When a Si atom (bonded to 3 O at 1.64 to 1.70 Å and 1 N at 1.74 Å; bonded to the added N; 3.0 Å into the amorphous SiO2 from the electrode's outer plane) at N on O's site (1.5 Å outside the electrode's outer plane) in a stack of Mo(110)/a-SiO2/Mo(110) MIM structure with 1.8 added oxygen atoms per nm² is calculated with PBEsol ΔSCF on r2SCAN geometries (remark: atoms' shifts narrowly missed their lab check; one small model of the interface; the stack has a lower, rebuilt form; the shift's zero is unsure by a few tenths of an eV; the frozen core made Si's shifts 12% too large in test molecules), the Si 2p core-level shift relative to the mean binding energy 3 to 5.5 Å from the metal in defect-free amorphous SiO2 is -1.04 eV, the Si 2p core-level shift in the initial-state approximation, referenced to the average over sites 3–5.5 Å from the metal in defect-free a-SiO2 is -0.21 eV and the final-state (screening) contribution to the Si 2p binding-energy shift with respect to the mean peak position 3–5.5 Å from the metal in amorphous SiO2 without the defect is -0.83 eV.
When a Si atom (bonded to 4 N at 1.66 to 1.74 Å; 3.1 Å from the defect's centre; 6.8 Å into the amorphous Si3N4 from the other interface) at an N vacancy (charge -3; 4.6 Å into the amorphous Si3N4 from the interface) in a stack of SiO2 on Si3N4 is calculated with HSE06 ΔSCF (remark: atoms' shifts narrowly missed their lab check; one small model of the interface; atoms move off their sites; the frozen core made Si's shifts 12% too large in test molecules), the Si 2p chemical shift from the average binding energy in the bulk-like region of the amorphous Si3N4 in the absence of the defect is -2.50 eV.
When a Si atom (bonded to 3 O at 1.58 to 1.59 Å and 1 F at 1.68 Å; bonded to the added F; 1.4 Å into the amorphous SiO2 from the interface) at a regular Si-Si bond with added F (charge +1; 0.2 Å into the amorphous SiO2 from the interface) in a stack of SiO2/Si(001) is calculated with r2SCAN ΔSCF on HSE06 geometries (remark: atoms' shifts narrowly missed their lab check; one small model of the interface; the frozen core made Si's shifts 12% too large in test molecules), the XPS binding-energy shift of Si 2p from the same atom's defect-free value is 2.68 eV.
When a Si atom (bonded to 2 O at 1.64 to 1.69 Å and 2 N at 1.69 to 1.77 Å; bonded to the added N; 1.7 Å into the amorphous Si4O5N2 from the interface) at an O vacancy with added NH (charge 0; 0.2 Å into the amorphous Si4O5N2 from the interface) in a stack of Si4O5N2/Si(001) is calculated with PBEsol ΔSCF on HSE06 geometries (remark: atoms' shifts narrowly missed their lab check; one small model of the interface; the frozen core made Si's shifts 12% too large in test molecules; includes this model's interface dipole), the Si 2p binding energy shift with respect to the average in the interior of defect-free silicon is 3.22 eV, the initial-state contribution to the Si 2p core-level shift relative to the mean line position inside the defect-free Si is 1.65 eV and the Si 2p BE shift due to core-hole screening, relative to the mean line inside the Si in the absence of the defect is 1.57 eV.
When a Si atom (bonded to 4 O at 1.59 to 1.66 Å; 2.4 Å from the defect's centre; 3.1 Å into the amorphous SiO2 from the interface at the C face (000-1) of 4H-SiC) at an O vacancy (charge +1; spin moment 1 μB; 5.4 Å into the amorphous SiO2 from the interface at the C face (000-1) of 4H-SiC) in a stack of nitrogen-containing SiO2 on the ±(0001) surfaces of 4H-SiC is calculated with PBEsol ΔSCF on HSE06 geometries (remark: atoms' shifts narrowly missed their lab check; one small model of the interface; the mean of any spin-split line; the carrier is trapped on other atoms nearby; the frozen core made Si's shifts 12% too large in test molecules; includes this model's interface dipole), the Si 2p binding energy minus its average over interior sites of the 4H-SiC without the defect is 2.46 eV.
We ran HSE06 ΔSCF on a Si atom (bonded to 3 O at 1.62 to 1.66 Å and 1 Si at 2.49 Å; 1.5 Å from the defect's centre; 0.5 Å into the amorphous SiO2 from the SiO2/Hf0.5Zr0.5O2 interface nearest the channel's lower face) at an O vacancy (charge 0; 1.7 Å into the amorphous SiO2 from the SiO2/Hf0.5Zr0.5O2 interface nearest the channel's lower face) in a stack of Hf0.5Zr0.5O2/SiO2 on Si(001) (remark: atoms' shifts narrowly missed their lab check; one small model of the interface; the frozen core made Si's shifts 12% too large in test molecules; includes this model's interface dipole) and found that its Si 2p binding energy shift with respect to the average in the interior of defect-free silicon is 3.04 eV.
We ran PBEsol ΔSCF on HSE06 geometries on a Si atom (bonded to 3 Si at 2.33 to 2.35 Å and 1 Ge at 2.39 Å; 3.2 Å from the defect's centre; 6.3 Å into the Si0.5Ge0.5 from the interface) at interstitial H (charge +1; 8.3 Å into the Si0.5Ge0.5 from the interface) in a stack of pseudomorphic Si0.5Ge0.5 layer on the Si(001) substrate (remark: atoms' shifts narrowly missed their lab check; one small model of the interface; the frozen core made Si's shifts 12% too large in test molecules) and found that its XPS binding-energy shift of Si 2p from the same atom's defect-free value is 0.28 eV, its initial-state component of the Si 2p CLS vs. the same atom in the defect-free cell is 0.29 eV and its contribution of final-state screening to the silicon 2p XPS shift compared with the same atom without the defect is -0.01 eV.
When a Si atom (bonded to 4 O at 1.57 to 1.73 Å; 2.1 Å from the defect's centre; 1.6 Å into the amorphous SiO2 from the interface) at an O vacancy (charge +2; 3.1 Å into the amorphous SiO2 from the interface) in a stack of a-Hf0.5Zr0.5O2/a-SiO2 stack is calculated with r2SCAN ΔSCF on HSE06 geometries (remark: atoms' shifts narrowly missed their lab check; one small model of the interface; includes a wider rearrangement of the stack; the frozen core made Si's shifts 12% too large in test molecules), the XPS binding-energy shift of Si 2p from the same atom's defect-free value is 0.39 eV.
We ran r2SCAN ΔSCF on HSE06+D3(BJ) geometries on a Si atom (bonded to 4 O at 1.58 to 1.80 Å; 2.7 Å from the defect's centre; 3.8 Å into the amorphous SiO2 from the interface) at an O vacancy (charge +2; 1.8 Å into the amorphous SiO2 from the interface) in a stack of SiO2 (amorphous) on MoS2 (monolayer) (remark: atoms' shifts narrowly missed their lab check; one small model of the interface; includes a wider rearrangement of the stack; the frozen core made Si's shifts 12% too large in test molecules) and found that its Si 2p chemical shift from the average binding energy in the bulk-like region of the amorphous SiO2 in the absence of the defect is 2.09 eV.
When a Si atom (bonded to 3 O at 1.62 to 1.67 Å and 1 Si at 2.50 Å; 1.4 Å from the defect's centre; 2.4 Å into the amorphous SiO2 from the Si0.5Ge0.5/SiO2 interface at the channel's upper face) at an O vacancy (charge 0; 2.3 Å into the amorphous SiO2 from the Si0.5Ge0.5/SiO2 interface at the channel's upper face) in a stack of HfO2/SiO2 on Si0.5Ge0.5(001) pseudomorphically strained to Si is calculated with HSE06 ΔSCF (remark: atoms' shifts narrowly missed their lab check; one small model of the interface; the alloy is an ordered stand-in; the frozen core made Si's shifts 12% too large in test molecules; includes this model's interface dipole), the ΔEB(Si 2p) with respect to the mean EB inside the Si0.5Ge0.5 without the defect is 3.13 eV.
When a substitutional Au impurity at the Si site in zinc-blende Si0.5Ge0.5 (an ordered alloy, charge -1, atom: Si with 4 Ge at 2.35 to 2.40 Å, 4.0 Å from the defect) is calculated with r2SCAN ΔSCF (remark: such values missed their lab check; the ground state's spin is unsure; one k-point can split like atoms by about 0.3 eV; the frozen core may make Si's shifts 10 to 20% too large), the Si 2p core-level shift (CLS) referenced to the ideal bulk crystal is -0.43 eV, the initial-state contribution to the Si 2p core-level shift relative to the perfect crystal is -0.42 eV and the final-state term of the Si 2p CLS (referenced to the defect-free bulk) is -0.01 eV.
When the complex formed by substitutional Se and substitutional Bi in diamond cubic Si in Fd-3m, #227 (charge +1, atom: Si with 3 Si at 2.35 Å and 1 Se at 2.41 Å, 2.4 Å from the defect) is calculated with HSE06 ΔSCF on r2SCAN geometries (remark: such values missed their lab check; one k-point can split like atoms by about 0.3 eV; the frozen core may make Si's shifts 10 to 20% too large), the Si 2p core-level shift (CLS) referenced to the ideal bulk crystal is 1.05 eV.
We ran r2SCAN ΔSCF on HSE06 geometries on a Si atom (bonded to 1 O at 1.67 Å, 2 Si at 2.36 to 2.37 Å and 1 Hf at 2.79 Å; 1.3 Å from the defect's centre; 0.4 Å into the Si from the interface) at an O vacancy (charge 0; 0.4 Å into the amorphous HfSiO4 from the interface) in a stack of HfSiO4/Si(001) (remark: atoms' shifts narrowly missed their lab check; one small model of the interface; the frozen core made Si's shifts 12% too large in test molecules) and found that its XPS binding-energy shift of Si 2p from the same atom's defect-free value is -1.07 eV.
When the complex formed by a substitutional Si impurity at the Ge site and a substitutional Al impurity at the Ge site in rutile GeO2 in P4_2/mnm, #136 (charge -1, atom: Si with 6 O at 1.76 to 1.85 Å, part of the defect) is calculated with r2SCAN ΔSCF (remark: such values missed their lab check; the frozen core may make Si's shifts 10 to 20% too large), the Si 2p core-level shift with respect to Si_Ge in the 0 charge state is -0.45 eV, the Si 2p initial-state CLS vs. Si_Ge (q = 0) is -0.47 eV and the final-state component of the Si 2p CLS (vs. Si_Ge with q = 0) is 0.02 eV.
We ran r2SCAN ΔSCF on HSE06 geometries on a Si atom (bonded to 4 O at 1.59 to 1.67 Å; 2.2 Å from the defect's centre; 1.0 Å into the amorphous SiO2 from the interface) at interstitial H (charge +1; 0.1 Å into the amorphous SiO2 from the interface) in a stack of a-HfO2/a-SiO2 stack (remark: atoms' shifts narrowly missed their lab check; one small model of the interface; the frozen core made Si's shifts 12% too large in test molecules) and found that its Si 2p chemical shift from the average binding energy in the bulk-like region of the amorphous SiO2 in the absence of the defect is 0.61 eV.
We ran HSE06 ΔSCF on a Si atom (bonded to 4 Si at 2.35 Å; 2.7 Å from the defect's centre; 7.1 Å into the Si from the Si/SiO2 interface at the channel's lower face) at interstitial H (charge -1; 7.4 Å into the Si from the Si/SiO2 interface at the channel's lower face) in a stack of ZrO2/SiO2 on Si(001) (remark: atoms' shifts narrowly missed their lab check; one small model of the interface; the frozen core made Si's shifts 12% too large in test molecules) and found that its Si 2p binding energy shift with respect to the average in the interior of defect-free silicon is -0.45 eV.
We ran LAK ΔSCF on r2SCAN geometries on a Si atom (bonded to 3 O at 1.66 to 1.69 Å and 1 Ti at 2.87 Å; 1.1 Å from the defect's centre; 3.0 Å into the amorphous SiO2 from the electrode's outer plane) at an O vacancy (2.0 Å into the amorphous SiO2 from the electrode's outer plane) in a stack of a-HfO2/a-SiO2 capacitor with TiN(001) top and bottom electrodes and an extra 1.7 O atoms per nm² (remark: atoms' shifts narrowly missed their lab check; one small model of the interface; the stack has a lower, rebuilt form; the shift's zero is unsure by a few tenths of an eV; the frozen core made Si's shifts 12% too large in test molecules) and found that its Si 2p core-level shift relative to the mean binding energy 3 to 5.5 Å from the metal in defect-free amorphous SiO2 is -2.29 eV.
We ran r2SCAN ΔSCF on HSE06 geometries on a Si atom (bonded to 4 O at 1.59 to 1.71 Å; 2.1 Å from the defect's centre; 1.6 Å into the amorphous SiO2 from the interface) at an O vacancy (charge +2; 0.3 Å into the amorphous ZrO2 from the interface) in a stack of a-ZrO2/a-SiO2 stack (remark: atoms' shifts narrowly missed their lab check; one small model of the interface; includes a wider rearrangement of the stack; atoms move off their sites; the frozen core made Si's shifts 12% too large in test molecules) and found that its XPS binding-energy shift of Si 2p from the same atom's defect-free value is 1.79 eV.
When a Si atom (bonded to 1 O at 1.68 Å, 2 Si at 2.34 to 2.46 Å and 1 Ge at 2.44 Å; 1.4 Å from the defect's centre; 0.9 Å into the amorphous SiO2 from the interface) at an O vacancy (charge 0; 1.8 Å into the amorphous SiO2 from the interface) in a stack of SiO2 on Si0.75Ge0.25(001) pseudomorphic to Si is calculated with HSE06 ΔSCF (remark: atoms' shifts narrowly missed their lab check; one small model of the interface; the alloy is an ordered stand-in; the frozen core made Si's shifts 12% too large in test molecules), the XPS binding-energy shift of Si 2p from the same atom's defect-free value is -0.64 eV.
When the complex formed by substitutional Si and substitutional Mg in C in Fd-3m, #227 (charge 0, atom: Si with 6 C at 1.82 to 2.27 Å and 1 Mg at 2.20 Å, part of the defect) is calculated with HSE06 ΔSCF on r2SCAN geometries (remark: such values missed their lab check; one k-point can split like atoms by about 0.3 eV; the frozen core may make Si's shifts 10 to 20% too large), the Si 2p core-level shift with respect to Si_C in the 0 charge state is 0.52 eV.
When a Si atom (bonded to 3 O at 1.56 to 1.59 Å; 4.1 Å from the defect's centre; 0.6 Å into the amorphous SiO2 from the interface) at an O vacancy with added S (charge +6; 2.8 Å into the amorphous InGaZnO4 from the interface) in a stack of amorphous SiO2 on amorphous InGaZnO4 is calculated with HSE06 ΔSCF (remark: atoms' shifts narrowly missed their lab check; one small model of the interface; includes a wider rearrangement of the stack; an unsure alignment; atoms move off their sites; the passivant doesn't stay bonded at the defect; the frozen core made Si's shifts 12% too large in test molecules), the Si 2p chemical shift from the average binding energy in the bulk-like region of the amorphous SiO2 in the absence of the defect is 1.41 eV.
When a Si atom (bonded to 1 H at 1.50 Å and 3 O at 1.60 to 1.71 Å; bonded to the added H; 2.6 Å into the amorphous SiO2 from the electrode's outer plane) at H on O's site (2.0 Å into the amorphous SiO2 from the electrode's outer plane) in a stack of amorphous SiO2 between TiN(001) electrodes with 1.7 more O per nm² is calculated with PBEsol ΔSCF on r2SCAN geometries (remark: atoms' shifts narrowly missed their lab check; one small model of the interface; the shift's zero is unsure by a few tenths of an eV; the frozen core made Si's shifts 12% too large in test molecules), the Si 2p core-level shift relative to the mean binding energy 3 to 5.5 Å from the metal in defect-free amorphous SiO2 is -0.77 eV, the Si 2p core-level shift in the initial-state approximation, referenced to the average over sites 3–5.5 Å from the metal in defect-free a-SiO2 is -0.15 eV and the final-state (screening) contribution to the Si 2p binding-energy shift with respect to the mean peak position 3–5.5 Å from the metal in amorphous SiO2 without the defect is -0.62 eV.
We ran HSE06 ΔSCF on r2SCAN geometries on the complex formed by a native C interstitial and a substitutional Ti impurity at the Si site in 4H-SiC in P6_3mc, #186 (4H polytype, charge -2, on the Si site with 4 C at 1.88 to 1.89 Å and the C site with 4 Si at 1.88 to 1.90 Å, atom: Si with 5 C at 1.85 to 1.95 Å, 1.9 Å from the defect) (remark: such values missed their lab check; the frozen core may make Si's shifts 10 to 20% too large) and found that its ΔEB(Si 2p) relative to the same site in the perfect lattice is -1.27 eV and its Si 2p core-level shift with respect to the site-averaged pristine bulk value is -1.25 eV.
We ran r2SCAN ΔSCF on HSE06 geometries on a Si atom (bonded to 4 O at 1.53 to 1.69 Å; 1.5 Å from the defect's centre; 4.0 Å into the amorphous SiO2 from the interface) at an O dangling bond (backed by one Si) (charge -1; 5.5 Å into the amorphous SiO2 from the interface) in a stack of SiO2 on Si0.5Ge0.5(001) pseudomorphic to Si (remark: atoms' shifts narrowly missed their lab check; one small model of the interface; the alloy is an ordered stand-in; the frozen core made Si's shifts 12% too large in test molecules; includes this model's interface dipole) and found that its ΔEB(Si 2p) with respect to the mean EB inside the Si0.5Ge0.5 without the defect is 1.18 eV.
When a Si atom (bonded to 3 O at 1.63 to 1.65 Å and 1 Si at 2.41 Å; 1.5 Å from the defect's centre; 3.0 Å into the amorphous SiO2 from the electrode's outer plane) at an O vacancy (3.9 Å into the amorphous SiO2 from the electrode's outer plane) in a stack of amorphous SiO2 between TaN(001) electrodes with 4.0 more O per nm² is calculated with r2SCAN ΔSCF (remark: atoms' shifts narrowly missed their lab check; one small model of the interface; the frozen core made Si's shifts 12% too large in test molecules), the XPS binding-energy shift of Si 2p from the same atom's defect-free value is -0.41 eV.
We ran r2SCAN ΔSCF on HSE06 geometries on a Si atom (bonded to 3 Si at 2.35 to 2.50 Å; 2.0 Å from the defect's centre; 7.6 Å into the Si0.75Ge0.25 from the other interface) at a Si vacancy (charge -1; spin moment 1 μB; 7.6 Å into the Si0.75Ge0.25 from the interface) in a stack of pseudomorphic Si0.75Ge0.25 layer on the Si(001) substrate (remark: atoms' shifts narrowly missed their lab check; one small model of the interface; the mean of any spin-split line; includes a move of the unpaired electrons, which photoemission may not show; the frozen core made Si's shifts 12% too large in test molecules) and found that its XPS binding-energy shift of Si 2p from the same atom's defect-free value is -0.34 eV.
We ran r2SCAN ΔSCF on HSE06 geometries on a Si atom (bonded to 3 Si at 2.37 to 2.43 Å; 3.6 Å from the defect's centre; 9.3 Å into the Si from the other interface) at a Si vacancy (charge -2; 9.3 Å into the Si from the interface) in a stack of Si3N4 on Si(001) (remark: atoms' shifts narrowly missed their lab check; one small model of the interface; the frozen core made Si's shifts 12% too large in test molecules; not converged with the cell's size) and found that its XPS binding-energy shift of Si 2p from the same atom's defect-free value is -1.08 eV.
We ran PBEsol ΔSCF on r2SCAN geometries on the complex formed by a native O interstitial and a substitutional Si impurity at the Al site in α-Al2O3 in R-3c, #167 (charge -3, atom: Si with 4 O at 1.72 to 1.89 Å, part of the defect) (remark: such values missed their lab check; the frozen core may make Si's shifts 10 to 20% too large) and found that its Si 2p core-level shift with respect to Si_Al in the +1 charge state is -4.24 eV.
We ran HSE06 ΔSCF on r2SCAN geometries on Si on La's site next to Si on La's site in hexagonal La2O3 in P-3m1 (charge 0, atom: Si with 4 O at 1.64 to 1.67 Å, part of the defect) (remark: such values missed their lab check; the frozen core may make Si's shifts 10 to 20% too large) and found that its Si 2p core-level shift with respect to Si_La in the +1 charge state is -0.41 eV.
When a Si atom (bonded to 3 O at 1.62 to 1.65 Å and 1 Si at 2.36 Å; 1.2 Å from the defect's centre; 5.0 Å into the amorphous SiO2 from the interface at the N face (000-1) of GaN) at an O vacancy (charge 0; 4.1 Å into the amorphous SiO2 from the interface at the N face (000-1) of GaN) in a stack of GaN with SiO2 films on its polar faces is calculated with r2SCAN ΔSCF on HSE06 geometries (remark: atoms' shifts narrowly missed their lab check; one small model of the interface; the frozen core made Si's shifts 12% too large in test molecules), the Si 2p chemical shift from the average binding energy in the bulk-like region of the amorphous SiO2 in the absence of the defect is -0.94 eV.
We ran r2SCAN ΔSCF on the complex formed by a N-site vacancy and a substitutional Hf impurity at the Si site in β-Si3N4 in P6_3/m, #176 (charge +3, on the N site with 3 Si at 1.73 Å, atom: Si with 3 N at 1.67 to 1.70 Å, 2.7 Å from the defect) (remark: such values missed their lab check; the frozen core may make Si's shifts 10 to 20% too large) and found that its Si 2p core-level shift (CLS) referenced to the ideal bulk crystal is 2.18 eV, its initial-state contribution to the Si 2p core-level shift relative to the perfect crystal is 2.46 eV and its final-state term of the Si 2p CLS (referenced to the defect-free bulk) is -0.28 eV.